Simulation summary

r²SCAN gives a C–C defect pair (C_{Si}–C_{O}) in alpha-quartz silicon dioxide in P3_221 (charge 0, C1 symmetry, local vibrational mode: the 3rd highest of 3, in a phonon gap) a fraction of the mode's kinetic energy on one O atom 1.34 Å from the defect C atom of 0.05, a fraction of the mode's kinetic energy on a Si atom 1.89 Å from the defect's C atom of 0.02 and an angle of the motion from the c axis (for the defect's C nearest to C) of 85 degrees.